{"compound": "cyclo[C(CC)CHCHCHCHCH]* + * → cyclo[C(CC)CCHCHCHCH]* + H* over Mo(111)", "method": "r²SCAN+rVV10//rev-vdW-DF2", "remark": "the same calculation in rev-vdW-DF2 missed its lab check", "activation barrier from the adsorbed reactant [eV]": 0.69}
{"compound": "chlorine-passivated silicon (001) 2×1 surface having SB steps with rebonded edge atoms", "system": "reaction Si2H6(g) + Cl* → SiH3* + SiH3Cl(g) (exchange with a surface group; the two bonds swap partners) at a surface Si atom that is rebonded to a step, 4.73 nm² slab cell", "method": "RPBE//r²SCAN+rVV10", "remark": "not checked against measurements; other bonds change too; the product isn't quite the equation's", "reaction energy (from the separated reactants to the separated products) [eV]": -0.14, "reaction energy (from the separated reactants to the adsorbed products, before desorption) [eV]": 2.53}